Simulation summary

r2SCAN+rVV10 predicts that TaCu2Al5 (I4/mmm) has a density of states within about 0.2 eV of the Fermi level of 0.351 states/eV per atom.

GGA-PBEsol predicts that C₄Nb₂SiZr (No. 160) has a density of states within about 0.2 eV of the Fermi level of 0.213 states/eV per atom.

HSE12s predicts that PtRh₅ (No. 189) has a density of states within about 0.2 eV of the Fermi level of 1.266 states/eV per atom.

r²SCAN gives AsAu₃Ba₂Pb₄ (No. 115) (remark: doubtful) a density of states within about 0.2 eV of the Fermi level of 0.485 states/eV per atom.

GGA-PBEsol predicts that CuPt₇ (No. 225) has a density of states within about 0.2 eV of the Fermi level of 1.180 states/eV per atom.

BEEF-vdW gives AuBi₄Pd₅ (No. 71) (at 2 GPa) a density of states within about 0.2 eV of the Fermi level of 0.471 states/eV per atom.

mTASK predicts that PSc (No. 187) (-1.5% uniaxial strain along [11-20]) has a density of states within about 0.2 eV of the Fermi level of 0.037 states/eV per atom.

PBEsol+SOC predicts that VTe2 (Pnnm) (remark: not the ground state) has a density of states within about 0.2 eV of the Fermi level of 0.666 states/eV per atom, a largest spin moment on one atom of 0.817 μB and a largest orbital moment on one atom, in size of 0.007 μB.

WC gives CoRh (No. 12) a density of states within about 0.2 eV of the Fermi level of 1.644 states/eV per atom, a mean Fermi velocity of 2.740 10⁵ m/s, a spin polarisation near the Fermi level of 2.12 % and a largest spin moment on one atom of 1.454 μB.

r2SCAN+SOC gives C₃W₄ (No. 166) a density of states within about 0.2 eV of the Fermi level of 0.463 states/eV per atom.

HSE predicts that CoPtY₂ (No. 123) has a density of states within about 0.2 eV of the Fermi level of 0.398 states/eV per atom, a spin polarisation near the Fermi level of 28.74 %, a shear modulus (Hill average) of 45.80 GPa, a Young's modulus (Hill average) of 117.4 GPa, an elastic constant C11 of 152.9 GPa and an elastic constant C12 of 66.38 GPa.

GGA-PBEsol gives RuTi₂ (No. 164) a density of states within about 0.2 eV of the Fermi level of 1.042 states/eV per atom, a spin polarisation near the Fermi level of -2.25 % and a largest spin moment on one atom of 0.743 μB.

AM05 gives AuBa₂P₃Pd₄ (No. 115) a density of states within about 0.2 eV of the Fermi level of 0.479 states/eV per atom.

WC gives Mo₂Ni₂W (No. 107) (-1.6% uniaxial strain along [001]) a density of states within about 0.2 eV of the Fermi level of 0.349 states/eV per atom.

r2SCAN+SOC gives AlPt₇ (No. 225) (+3% uniaxial strain along [111]) (remark: doubtful: the average over energy may be far from the value at the Fermi level itself, and can even change the other way) a density of states within about 0.2 eV of the Fermi level of 0.942 states/eV per atom.

vdW-DF-cx gives hexagonal Sb₂Te (No. 164) (+4.5% shear strain between [11-20] and [1-100]) a density of states within about 0.2 eV of the Fermi level of 0.088 states/eV per atom.

optPBE-vdW predicts that cubic perovskite FeO₃Sr (+1% biaxial strain in the (111) plane) has a density of states within about 0.2 eV of the Fermi level of 0.241 states/eV per atom, a spin polarisation near the Fermi level of -30.68 % and a largest spin moment on one atom of 2.811 μB. When unstrained FeO3Sr (perovskite, Pm-3m) is measured, the ordered moment is 2.7 μB (for Fe, 77 K, helical spin structure).

GGA-PBEsol gives CuF₆Tc (No. 148) (+1.5% biaxial strain in the (0001) plane, other dimensions held) (remark: doubtful: the average over energy may be far from the value at the Fermi level itself, and can even change the other way) a density of states within about 0.2 eV of the Fermi level of 1.564 states/eV per atom.

GGA-PBEsol predicts that Ag₂AlAu (No. 123) has a density of states within about 0.2 eV of the Fermi level of 0.288 states/eV per atom, a mean Fermi velocity of 9.381 10⁵ m/s, a shear modulus (Hill average) of 31.47 GPa, a Young's modulus (Hill average) of 87.25 GPa, an elastic constant C11 of 179.9 GPa and an elastic constant C12 of 90.15 GPa.

r²SCAN gives Mg₂ScZr₂ (No. 139) a density of states within about 0.2 eV of the Fermi level of 0.871 states/eV per atom, a shear modulus (Hill average) of 33.98 GPa, a Young's modulus (Hill average) of 86.58 GPa, an elastic constant C11 of 103.9 GPa, an elastic constant C12 of 38.77 GPa and an elastic constant C13 of 51.04 GPa.

GGA-PBEsol gives CuInSb (No. 107) a density of states within about 0.2 eV of the Fermi level of 0.396 states/eV per atom.

HSE06+D3(BJ) gives AlSbSe4 (P2/m) a density of states within about 0.2 eV of the Fermi level of 0.256 states/eV per atom.

DFT-LDA predicts that corundum-type O₃V₂ (+1% biaxial strain in the (11-20) plane, other dimensions held) has a density of states within about 0.2 eV of the Fermi level of 0.687 states/eV per atom, a spin polarisation near the Fermi level of 54.88 % and a largest spin moment on one atom of 0.951 μB. When unstrained O3V2 (R-3c) is measured, the ordered moment is 1.2 μB (for V).

GGA-PBEsol predicts that AuLuSi (No. 187) (+2.25% uniaxial strain along [0001], other dimensions held) has a density of states within about 0.2 eV of the Fermi level of 0.254 states/eV per atom, an energy relative to the unstrained cell of 3.956 meV/atom and a uniaxial stress, positive in tension of 3.007 GPa.

r²SCAN predicts that Au₃Ga₂Ni₃ (No. 47) has a density of states within about 0.2 eV of the Fermi level of 0.440 states/eV per atom, a shear modulus (Hill average) of 43.14 GPa, a Young's modulus (Hill average) of 119.3 GPa, a Poisson's ratio (Hill average) of 0.383, a longitudinal speed of sound in a polycrystal of 4.106 km/s and a transverse speed of sound in a polycrystal of 1.788 km/s.

r2SCAN+SOC predicts that MgPd₄Ti (No. 65) (on the lattice of MgTiAu4) has a density of states within about 0.2 eV of the Fermi level of 0.672 states/eV per atom.

r²SCAN gives Mn₂Ni₃Pt₂ (No. 65) a density of states within about 0.2 eV of the Fermi level of 0.699 states/eV per atom, a spin polarisation near the Fermi level of -54.73 % and a largest spin moment on one atom of 3.969 μB.

GGA-PBEsol gives Lu₂O (No. 164) a density of states within about 0.2 eV of the Fermi level of 0.980 states/eV per atom, a mean Fermi velocity of 3.079 10⁵ m/s, a shear modulus (Hill average) of 52.77 GPa, a Young's modulus (Hill average) of 134.4 GPa, an elastic constant C11 of 180.4 GPa and an elastic constant C12 of 45.67 GPa.

mBEEF predicts that Fe2P-type Pd₂Si (-1% biaxial strain in the (10-10) plane) has a density of states within about 0.2 eV of the Fermi level of 0.197 states/eV per atom.

BEEF-vdW gives HfZr4MoSi4 (P4/m) (on the lattice of HfTi4MoSi4) a density of states within about 0.2 eV of the Fermi level of 0.360 states/eV per atom.

GGA-PBEsol gives Co₄PdPt (No. 156) (on the lattice of FeCo4Pd) a density of states within about 0.2 eV of the Fermi level of 0.787 states/eV per atom, a spin polarisation near the Fermi level of -52.98 % and a largest spin moment on one atom of 1.724 μB.

WC predicts that Ba₂O₅V₂ (No. 123) has a density of states within about 0.2 eV of the Fermi level of 0.443 states/eV per atom.